Q: What does HSE06 give for Mg_Ge in cristobalite-like germanium diselenide [I-42d] (remark: a further charge may be stable)?
A: The highest stable charge is 0.00 e and the lowest stable charge is -2 e.

Q: What does r2SCAN give for Cu_Ru in Ru (ruthenium) [P63/mmc]?
A: The Bader charge of Cu is 0.08 e, the magnetic moment of Cu is 0.0 μB, the relaxation volume is -1.3 Å³ and the shortest Cu-Ru distance is 2.65 Å.

Task: estimate the RPBE//r2SCAN+rVV10 result for a neutral Te atom on Si's site in H-covered Si(110) (1.25 nm² cell) (remark: r2SCAN+rVV10 missed its lab check).
Answer: segregation energy from the sixth atomic layer to the top atomic layer (negative if favourable) 1.01 eV, segregation energy from the sixth atomic layer to the third atomic layer (negative if favourable) 0.04 eV, segregation energy from the sixth atomic layer to the fourth atomic layer (negative if favourable) -0.02 eV and segregation energy from the sixth atomic layer to the top atomic layer, with that site's H gone to the gas as ½ H2 (negative if favourable) -1.34 eV

Q: What does r2SCAN+rVV10 give for Pd_W in 2H-tungsten disulfide [P63/mmc]?
A: The Bader charge of the Pd atom (defect charge +1) is 0.34 e, the Bader charge of the Pd atom (defect charge -1) is 0.34 e and the Bader charge of the Pd atom (defect charge -2) is 0.33 e.

Q: What does PBEsol + defect scattering theory give for Al_Re in Re2Al [I4/mmm] (remark: not checked against measurements)?
A: The residual resistivity in the dilute limit (averaged over directions) is 35.2 μΩ cm per at.%.

Task: estimate the rev-vdW-DF2 result for CCCC/PtSi(011), Si-terminated, axes b < a < c (remark: this method missed its lab check).
Answer: formation energy (against CH4(g) and H2(g)) 7.85 eV

Task: estimate the HISS result for a nearest-neighbor Au_Si–In_Si pair in diamond cubic silicon [Fd-3m] (overall spin moment 1 μB when the defect charge is +1, 2 μB when it is 0) (remark: the spin is unsure).
Answer: mass-weighted displacement ΔQ between the charge states (+1/0) 1.98 amu^½ Å and largest displacement of an atom between the charge states (+1/0) 0.11 Å

Q: What does HSE06-D3(BJ)//r2SCAN+rVV10 give for the reaction O-H* + O-MoCl4* → (O)2MoCl3* + HCl (later ligand exchange; following O-H* + MoCl5 → O-MoCl4* + HCl; the grafted Mo is bonded to one O and one OH of the surface) on OH-covered a-SiO2 with 4.1 OH nm⁻² (1.45 nm² surface cell) (remark: r2SCAN+rVV10 missed its lab check on barriers; a higher saddle may lie on the way; one patch of a glass that a learned potential made)?
A: The activation barrier is 0.61 eV, the reverse barrier (from the adsorbed products) is 0.02 eV and the overall barrier (largest rise from any state to a later one, desorption included) is 0.85 eV.

Task: estimate the r2SCAN result for boron at the coincidence-lattice interface between Mo(110) and the N-terminated (000-1) face of wurtzite-structure AlN (one solute atom per 0.84 nm², with AlN strained 1.4% and -0.6% to fit a 6:5 surface-cell match at 19.5° rotation) (remark: not checked against measurements; an idealized interface, with no sites tried inside the AlN).
Answer: free-surface segregation energy from an interstitial site in bulk Mo (negative if bound) (solute on the Mo fracture surface) -1.73 eV

Q: What does ωB97M-V//ωB97X-D3(BJ) give for the reaction SnH2(NH3)(g) + e⁻ → SnH2(g) + NH3⁺(g) + 2e⁻ (remark: not checked against measurements)?
A: The thermochemical threshold energy at 0 K is 10.91 eV.

Q: What does r2SCAN+rVV10 give for a free-standing (010) film of 8 cation layers cut from polar orthorhombic (Pca21) HfO2 (polar axis c, with 2 × (O replaced by 2 F) on each face per 26 Å² cell) (remark: not checked against measurements; the k-mesh can miss a band edge)?
A: The ionisation energy (mean of both faces) is 7.60 eV, the electron affinity (mean of both faces) is 2.86 eV and the calculated band gap (counting any surface states) is 4.74 eV.

Task: estimate the HSE06 result for Si_N in 2H-aluminum nitride (charge +2, spin 3/2, about C3v symmetry, nucleus: Al with 4 N at 1.85 to 1.94 Å and 1 Al at 2.61 Å, 4.6 Å from the atom with the most spin, mean of 3 alike) (remark: the sign means little, as η is near 1).
Answer: quadrupole coupling eQVzz/h of ²⁷Al -8.08 MHz and field-gradient asymmetry η 0.93

Task: estimate the PBE0-D3(BJ) result for the gas-phase reaction ZnCl2(PMe3) → ZnCl2 + PMe3 (remark: not checked against measurements).
Answer: bond dissociation enthalpy at 298 K 104.9 kJ/mol and reaction entropy at 298 K and 1 bar 121 J/(mol K)

Task: estimate the PBE0-D3(BJ) result for gaseous CH2I2.
Answer: C-H distance (centre to ligand) 1.083 Å, C-I distance (centre to ligand) 2.122 Å, intrinsic atomic orbital charge on the central C -0.60 e and Bader charge on the central C -0.34 e

Q: What does LAK ΔSCF on r2SCAN geometries give for a Ga atom (neighbours O at 1.85, 1.87 and 1.88 Å; H at 1.61 Å; nearest metal Zn at 2.85 Å; 1.61 Å from the defect) at an O vacancy holding one H (charge -1; as H on metal; the missing O was bonded to 1 Ga and 2 Zn; nearest metals Zn at 1.6 Å, Zn at 1.9 Å, Ga at 2.0 Å, Zn at 2.9 Å and Ga at 3.3 Å) in non-crystalline In–Ga–Zn oxide with [In]:[Ga]:[Zn] = 1:1:2 (remark: not checked against measurements; a learned potential made the glass; it may ionize in a larger cell; metals trap two of the electrons, and in HSE06 such forms are almost never as stable as charge +1; without the cell's charged background, about 0.2 eV higher per unit of positive charge)?
A: The core-level Ga 2p binding-energy shift (relative to its element's mean in the defect-free film) is -0.16 eV.

Task: estimate the ωB97X-D3(BJ) result for gaseous SiCl2(CH2CH2CH3)(OSiH2OSiH2OSiH2Cl).
Answer: dipole moment 2.74 D

Q: What does a mean-field microkinetic model on rev-vdW-DF2 (worse than guessing on published processes) give for thermal ALD of NbSi2 on Si-terminated NbSi2(10-12) from NbF5, then SiH4 (doses: 10 Pa for 2 s then 100 Pa for 10 s, with 5 s purges) (remark: this model missed its lab check; saturation is unsure, as dense layers rebuild the surface; self-limited growth; the amount may depend on the film's assumed reach)?
A: The net Nb growth per cycle (400 °C) is 13 atoms/nm² and the net Si growth per cycle (400 °C) is 26 atoms/nm².

Task: estimate the r2SCAN result for an O atom (bonded to 2 In and 1 Zn; 2.89 Å from the defect) at interstitial H (charge -1; as H on metal; nearest metals Ga at 1.7 Å, Zn at 1.7 Å, Zn at 3.4 Å, In at 3.6 Å and Zn at 3.6 Å) in a-InGaZnO4 at a low density of 4.75 g/cm³ (remark: such values missed their lab check; a learned potential made the glass; usually not the lowest form at this charge).
Answer: quadrupole coupling C_Q of ¹⁷O 3.66 MHz and field-gradient asymmetry η 0.39

Task: estimate the r2SCAN result for a Ga atom (bonded to 5 O; 3.73 Å from the defect) at an O vacancy (charge +2; the missing O was bonded to 2 In and 2 Zn; nearest metals In at 2.2 Å, Zn at 2.3 Å, Zn at 2.4 Å, In at 2.5 Å and In at 3.4 Å) in non-crystalline In–Ga–Zn oxide with [In]:[Ga]:[Zn] = 4:2:3 (remark: not checked against measurements; a learned potential made the glass; without the cell's charged background, about 0.2 eV higher per unit of positive charge; with the core hole its sign may differ).
Answer: initial-state Ga 1s binding-energy shift (relative to its element's mean in the defect-free film) 0.47 eV and initial-state Ga 1s binding-energy shift (relative to the same atom without the defect) 0.30 eV

Task: estimate the transition-state theory on optB88-vdW//r2SCAN+rVV10 result for the reaction O-H* + Hf(NMe2)4 → O-Hf(NMe2)3* + HNMe2 (Hf(NMe2)4 = tetrakis(dimethylamido)hafnium) on (0001) facet of wurtzite-type ZnO bearing 5.6 bridging hydroxyl (OH) groups per square nanometer (10 Pa gas pressure, 1.08 nm² cell) (remark: not checked against measurements; the polar slab has an unscreened field).
Answer: Arrhenius activation energy of desorption of the gaseous product (250 °C) 0.71 eV and log10 of the rate constant of desorption of the gaseous product in s⁻¹ (250 °C) 11.5

Task: estimate the HSE06 on r2SCAN geometries result for an O atom (bonded to 1 In, 1 Ga and 1 Zn; 2.77 Å from the defect) at an O vacancy holding two H (charge 0; as two H on metals; the missing O was bonded to 1 In, 1 Ga and 1 Zn; nearest metals Zn at 1.5 Å, Ga at 2.0 Å, In at 2.2 Å, Ga at 2.8 Å and Zn at 3.7 Å) in amorphous In-Ga-Zn oxide (In:Ga:Zn = 2:1:1) (remark: such values missed their lab check; a learned potential made the glass).
Answer: quadrupole coupling C_Q of ¹⁷O 4.01 MHz

Q: What does ωB97M-V/SMD//B3LYP-D4 with no outer waters give for the aqueous conversion of [Hf(CO3)(OH)2(H2O)3] (pentagonal bipyramidal, singlet, ligand bound by 2 O) to [Hf(CO3)(OH)2(H2O)2] (trigonal prismatic, singlet, ligand bound by 2 O) (balanced by liquid water; ligand, in any protonation state: carbonate) (remark: not checked against measurements)?
A: The standard Gibbs energy change at 25 °C is 12.6 kJ/mol.

Task: estimate the ωB97M-V/SMD//B3LYP-D4 with 12 explicit outer waters result for the displacement of one H2O from aqueous [In(H2O)6]³⁺ by I⁻ to form [InI(H2O)5]²⁺ (remark: this method missed its lab check; the method's mean absolute error on like measurements is 1.8 log units).
Answer: log10 of the binding constant at 25 °C 2.4 and standard Gibbs energy of reaction at 25 °C -13.7 kJ/mol

Q: What does PBE0-D3(BJ)//ωB97X-D3(BJ) give for the gas-phase ion-pair formation e⁻ + CoMe(CO)4 → Co(CO)4⁺ + CH3⁻ + e⁻ (remark: not checked against measurements; the double hybrid and the other functionals disagree; a ground state's spin is unsure)?
A: The thermochemical threshold energy at 0 K is 9.04 eV.